DFT results

According to PBEsol ΔSCF on r2SCAN+rVV10 geometries, a surface Ru atom (bonded to H and 9 Ru, and to 2 C of the adsorbate; 0.1 Å above the adsorbate-free surface's top heavy atom) beside intact adsorbed 3-hexyne on bare Ru(0001) (coverage 0.99 per nm²) (remark: its lab check passed, but had no case like this) has a core-level Ru 3d5/2 binding energy (from the Fermi level, calibrated to one measured line) of 279.84 eV and a core-level Ru 3d5/2 binding-energy shift (relative to the substrate's own line) of -0.16 eV.